Formula  Symmetry  System  Functional  Remark  V/N [A^3/atom]
trigonal Sn₄Cd₂STe₅  P3m1  -  DFT (r2SCAN)  -  30
tetragonal Zr₂MnIr₂CuAl₂  P4̄m2  P-4m2 order with 100% unlike pairs  PET-OMat-S (machine-learned potential)  -  15
tetragonal La₂Pd₄GaAl₃  P4̄m2  -  PET-OMAD-S (machine-learned potential)  -  19
tetragonal Al₂PAs  I4̄2d  -  DFT (r2SCAN)  -  22
NbMoRuCo  F-43m  -  DFT (r2SCAN)  doubtful  15
rhombohedral SnTe₂  R3̄m  -  BEEF-vdW  -  33
orthorhombic Si₅Ge₄Sn  Imm2  -  PET-OMat-S (machine-learned potential)  -  23
tetragonal NaCuBi₂O₂S₂  P4̄m2  -  MACE-MPA-0+D3(BJ) (machine-learned potential)  -  17